First-principles data

NH2 adsorbed on bare RuAl(110), coverage 1.00 per nm², intact / r2SCAN+rVV10 / surface deformation energy: 0.30 eV / adsorbate strain energy (distortion/interaction analysis): 0.02 eV / adsorbate-surface interaction energy E_int at the adsorbed geometry: -3.53 eV / nonlocal dispersion component of E_ads: -0.14 eV / ΔZPVE upon adsorption: 0.20 eV / highest harmonic vibrational frequency of the adsorbate: 3521 1/cm
imidazole adsorbed on β-Si3N4(0001) with 6.0 NH2 and 6.0 NH per nm², coverage 0.67 per nm², intact / r2SCAN+rVV10 / surface deformation energy: 0.13 eV / adsorbate strain energy (distortion/interaction analysis): 0.03 eV / adsorbate-surface interaction energy E_int at the adsorbed geometry: -0.75 eV / nonlocal dispersion component of E_ads: -0.23 eV
ZrCp(NMe2)3 adsorbed on TiN(111), with a full layer of O in the places of the next N, and H on one O in three, coverage 0.62 per nm², intact / r2SCAN+rVV10 (remark: an idealized termination; at best metastable, as a reacted form is lower in r2SCAN+rVV10) / surface deformation energy: 0.01 eV / adsorbate strain energy (distortion/interaction analysis): 0.06 eV / adsorbate-surface interaction energy E_int at the adsorbed geometry: -1.06 eV / nonlocal dispersion component of E_ads: -0.65 eV
NO adsorbed on F-terminated Si(100)-(2×1) with one F per dimer atom, coverage 0.85 per nm², intact / r2SCAN+rVV10 (remark: at best metastable, as a reacted form is lower in r2SCAN+rVV10) / surface deformation energy: 0.01 eV / adsorbate strain energy (distortion/interaction analysis): 0.00 eV / adsorbate-surface interaction energy E_int at the adsorbed geometry: -0.31 eV / nonlocal dispersion component of E_ads: -0.14 eV / ΔZPVE upon adsorption: 0.03 eV / highest harmonic vibrational frequency of the adsorbate: 1929 1/cm
TiBr4 adsorbate on a bare α-Al2O3(0001) slab, coverage 0.73 per nm², intact / r2SCAN+rVV10 (remark: partly dissociated, with a bond stretched by over 18%) / surface deformation energy: 3.25 eV / adsorbate strain energy (distortion/interaction analysis): 5.02 eV / adsorbate-surface interaction energy E_int at the adsorbed geometry: -11.56 eV / nonlocal dispersion component of E_ads: -0.67 eV / ΔZPVE upon adsorption: 0.03 eV / highest harmonic vibrational frequency of the adsorbate: 345 1/cm
SiCl4 on clean Rh(111), coverage 1.01 per nm², intact / r2SCAN+rVV10 (remark: at best metastable, as a reacted form is lower in r2SCAN+rVV10) / surface deformation energy: 0.04 eV / adsorbate strain energy (distortion/interaction analysis): 0.00 eV / adsorbate-surface interaction energy E_int at the adsorbed geometry: -0.81 eV / nonlocal dispersion component of E_ads: -0.56 eV / ΔZPVE upon adsorption: 0.01 eV / highest harmonic vibrational frequency of the adsorbate: 613 1/cm
atomic F adsorbed on Cu(100), with half a layer of Cl in fourfold hollows (c(2×2)), coverage 0.99 per nm² / r2SCAN+rVV10 / surface deformation energy: 0.50 eV / adsorbate-surface interaction energy E_int at the adsorbed geometry: -3.68 eV / nonlocal dispersion component of E_ads: -0.13 eV / ΔZPVE upon adsorption: 0.05 eV / highest harmonic vibrational frequency of the adsorbate: 325 1/cm
SiH3(NMe2) adsorbed on chlorinated monoclinic HfO2(-111), with 2.3 terminal Cl and 6.9 bridging Cl per nm², coverage 0.76 per nm², intact / r2SCAN+rVV10 / surface deformation energy: 0.00 eV / adsorbate strain energy (distortion/interaction analysis): 0.01 eV / adsorbate-surface interaction energy E_int at the adsorbed geometry: -0.44 eV / nonlocal dispersion component of E_ads: -0.30 eV
InMe3 adsorbed on amorphous SiO2 with 2.1 OSiMe3 and 2.1 OH per nm², coverage 0.69 per nm², intact / r2SCAN+rVV10 (remark: distant slab atoms move, so it may depend on the cell's size; one small patch, and a learned potential made the glass; the surface is metastable, as it has a lower form) / surface deformation energy: 0.16 eV / adsorbate strain energy (distortion/interaction analysis): 0.08 eV / adsorbate-surface interaction energy E_int at the adsorbed geometry: -1.11 eV / nonlocal dispersion component of E_ads: -0.43 eV
thiophene adsorbed on bare θ-TaN(0001), ending in Ta, coverage 1.12 per nm², intact / r2SCAN+rVV10 (remark: the surface is metastable, as it has a lower form; at best metastable, as a reacted form is lower in r2SCAN+rVV10) / surface deformation energy: 0.21 eV / adsorbate strain energy (distortion/interaction analysis): 4.07 eV / adsorbate-surface interaction energy E_int at the adsorbed geometry: -8.41 eV / nonlocal dispersion component of E_ads: -0.63 eV
AlMe3 adsorbed on hydroxylated hexagonal La2O3(0001), with 10.0 OH per nm², coverage 0.83 per nm², intact / r2SCAN+rVV10 (remark: one of several forms of this termination; the surface is metastable, as it has a lower form; a bond of the surface opens) / surface deformation energy: 0.86 eV / adsorbate strain energy (distortion/interaction analysis): 0.96 eV / adsorbate-surface interaction energy E_int at the adsorbed geometry: -4.15 eV / nonlocal dispersion component of E_ads: -0.44 eV
TaCl5 adsorbed on hydroxylated bixbyite Y2O3(111), with 3.1 bridging OH per nm², coverage 0.52 per nm², intact / r2SCAN+rVV10 (remark: at best metastable, as a reacted form is lower in r2SCAN+rVV10; a bond of the surface opens) / surface deformation energy: 2.02 eV / adsorbate strain energy (distortion/interaction analysis): 1.46 eV / adsorbate-surface interaction energy E_int at the adsorbed geometry: -7.64 eV / nonlocal dispersion component of E_ads: -0.55 eV / ΔZPVE upon adsorption: 0.01 eV / highest harmonic vibrational frequency of the adsorbate: 365 1/cm
H2 on unpassivated C54-TiSi2(001), coverage 0.64 per nm², intact / r2SCAN+rVV10 (remark: the thin slab distorts; the surface is metastable, as it has a lower form) / surface deformation energy: 0.01 eV / adsorbate strain energy (distortion/interaction analysis): 0.03 eV / adsorbate-surface interaction energy E_int at the adsorbed geometry: -0.47 eV / nonlocal dispersion component of E_ads: -0.06 eV / ΔZPVE upon adsorption: 0.12 eV / highest harmonic vibrational frequency of the adsorbate: 3614 1/cm
3-hexyne adsorbed on bare α-MoO3(010), coverage 0.77 per nm², intact / r2SCAN+rVV10 (remark: electrons probably enter the slab's conduction band, so it's sensitive to the cell and method; a bond of the surface opens) / surface deformation energy: 5.13 eV / adsorbate strain energy (distortion/interaction analysis): 3.59 eV / adsorbate-surface interaction energy E_int at the adsorbed geometry: -10.04 eV / nonlocal dispersion component of E_ads: -0.50 eV
dimethylamine (DMA) on clean Ru(0001), coverage 0.99 per nm², intact / r2SCAN+rVV10 / surface deformation energy: 0.06 eV / adsorbate strain energy (distortion/interaction analysis): 0.03 eV / adsorbate-surface interaction energy E_int at the adsorbed geometry: -1.69 eV / nonlocal dispersion component of E_ads: -0.40 eV
atomic N adsorbed on a free monolayer of MoS2, with one top S in 16 missing, coverage 0.72 per nm² / r2SCAN+rVV10 / surface deformation energy: 0.18 eV / adsorbate-surface interaction energy E_int at the adsorbed geometry: -6.07 eV / nonlocal dispersion component of E_ads: -0.14 eV / ΔZPVE upon adsorption: 0.10 eV / highest harmonic vibrational frequency of the adsorbate: 578 1/cm
acetic acid adsorbed on hydroxylated bixbyite In2O3(111), with 3.4 bridging OH per nm², coverage 0.56 per nm², intact / r2SCAN+rVV10 (remark: at best metastable, as a reacted form is lower in r2SCAN+rVV10) / surface deformation energy: 1.02 eV / adsorbate strain energy (distortion/interaction analysis): 2.19 eV / adsorbate-surface interaction energy E_int at the adsorbed geometry: -4.32 eV / nonlocal dispersion component of E_ads: -0.37 eV
atomic Cl adsorbed on Ge(100)-(2×1), with one Cl on each dimer atom, coverage 0.78 per nm² / r2SCAN+rVV10 (remark: a self-trapped state could be lower; the gap nearly closes, so it's sensitive to the cell and method; a bond of the surface opens) / surface deformation energy: 1.97 eV / adsorbate-surface interaction energy E_int at the adsorbed geometry: -3.55 eV / nonlocal dispersion component of E_ads: -0.20 eV / ΔZPVE upon adsorption: 0.03 eV / highest harmonic vibrational frequency of the adsorbate: 407 1/cm
EtOH adsorbed on Co(0001), with a full layer of H in fcc hollows, coverage 1.19 per nm², intact / r2SCAN+rVV10 / surface deformation energy: 0.01 eV / adsorbate strain energy (distortion/interaction analysis): 0.00 eV / adsorbate-surface interaction energy E_int at the adsorbed geometry: -0.35 eV / nonlocal dispersion component of E_ads: -0.23 eV
benzene adsorbed on Si0.5Ge0.5(100)-(2×1), with one H on each dimer atom, coverage 0.82 per nm², intact / r2SCAN+rVV10 (remark: one random arrangement of the alloy) / surface deformation energy: 0.00 eV / adsorbate strain energy (distortion/interaction analysis): 0.00 eV / adsorbate-surface interaction energy E_int at the adsorbed geometry: -0.28 eV / nonlocal dispersion component of E_ads: -0.21 eV
NO on clean Ti(0001), coverage 0.84 per nm², intact / r2SCAN+rVV10 (remark: the slab's magnetism is unchecked; the slab's magnetism is probably much exaggerated; at best metastable, as a reacted form is lower in r2SCAN+rVV10) / surface deformation energy: 0.25 eV / adsorbate strain energy (distortion/interaction analysis): 2.17 eV / adsorbate-surface interaction energy E_int at the adsorbed geometry: -8.28 eV / nonlocal dispersion component of E_ads: -0.18 eV / ΔZPVE upon adsorption: 0.04 eV / highest harmonic vibrational frequency of the adsorbate: 898 1/cm
SiMe4 adsorbed on hydroxylated anatase TiO2(001), with 4.7 terminal OH per nm², coverage 0.78 per nm², intact / r2SCAN+rVV10 (remark: the real surface's reconstruction is left out) / surface deformation energy: 0.01 eV / adsorbate strain energy (distortion/interaction analysis): 0.01 eV / adsorbate-surface interaction energy E_int at the adsorbed geometry: -0.48 eV / nonlocal dispersion component of E_ads: -0.29 eV
benzotriazole adsorbed on bare NiSi(010), in the setting Pnma, whose b is the shortest axis, coverage 0.89 per nm², intact / r2SCAN+rVV10 (remark: the thin slab distorts; the surface is metastable, as it has a lower form) / surface deformation energy: 0.38 eV / adsorbate strain energy (distortion/interaction analysis): 1.36 eV / adsorbate-surface interaction energy E_int at the adsorbed geometry: -3.81 eV / nonlocal dispersion component of E_ads: -0.57 eV
SiPh(OMe)3 adsorbed on bare RuO2(110), coverage 0.85 per nm², intact / r2SCAN+rVV10 (remark: the slab's magnetism is unchecked; the slab's magnetism is probably much exaggerated; at best metastable, as a reacted form is lower in r2SCAN+rVV10) / surface deformation energy: 0.12 eV / adsorbate strain energy (distortion/interaction analysis): 0.41 eV / adsorbate-surface interaction energy E_int at the adsorbed geometry: -3.24 eV / nonlocal dispersion component of E_ads: -0.93 eV
WCl5 on the bare MgO(100) surface, coverage 0.71 per nm², intact / r2SCAN+rVV10 (remark: a bond of the surface opens) / surface deformation energy: 2.04 eV / adsorbate strain energy (distortion/interaction analysis): 1.36 eV / adsorbate-surface interaction energy E_int at the adsorbed geometry: -6.46 eV / nonlocal dispersion component of E_ads: -0.52 eV / ΔZPVE upon adsorption: 0.03 eV / highest harmonic vibrational frequency of the adsorbate: 408 1/cm
TaCl5/OH:4H-SiC(0001), with each top-layer Si bonded to a single OH, coverage 1.02 per nm², intact / r2SCAN+rVV10 (remark: an idealized termination) / surface deformation energy: 0.02 eV / adsorbate strain energy (distortion/interaction analysis): 0.11 eV / adsorbate-surface interaction energy E_int at the adsorbed geometry: -0.60 eV / nonlocal dispersion component of E_ads: -0.40 eV / ΔZPVE upon adsorption: 0.01 eV / highest harmonic vibrational frequency of the adsorbate: 428 1/cm
MoCl5 on clean Ir(111), coverage 0.98 per nm², intact / r2SCAN+rVV10 / surface deformation energy: 0.38 eV / adsorbate strain energy (distortion/interaction analysis): 2.89 eV / adsorbate-surface interaction energy E_int at the adsorbed geometry: -7.42 eV / nonlocal dispersion component of E_ads: -1.00 eV / ΔZPVE upon adsorption: 0.03 eV / highest harmonic vibrational frequency of the adsorbate: 365 1/cm
SiF4 on clean W(110), coverage 0.88 per nm², intact / r2SCAN+rVV10 (remark: partly dissociated, with a bond stretched by over 18%; at best metastable, as a reacted form is lower in r2SCAN+rVV10) / surface deformation energy: 0.26 eV / adsorbate strain energy (distortion/interaction analysis): 5.49 eV / adsorbate-surface interaction energy E_int at the adsorbed geometry: -6.67 eV / nonlocal dispersion component of E_ads: -0.39 eV / ΔZPVE upon adsorption: -0.03 eV / highest harmonic vibrational frequency of the adsorbate: 920 1/cm
TiCl4 on wurtzite ZnO(0001) fluorinated with 5.6 nm⁻² bridging F, coverage 0.92 per nm², intact / r2SCAN+rVV10 (remark: partly dissociated, with a bond stretched by over 18%; the slab has an unscreened polarization field; a bond of the surface opens) / surface deformation energy: 3.10 eV / adsorbate strain energy (distortion/interaction analysis): 3.43 eV / adsorbate-surface interaction energy E_int at the adsorbed geometry: -8.97 eV / nonlocal dispersion component of E_ads: -0.50 eV / ΔZPVE upon adsorption: 0.03 eV / highest harmonic vibrational frequency of the adsorbate: 813 1/cm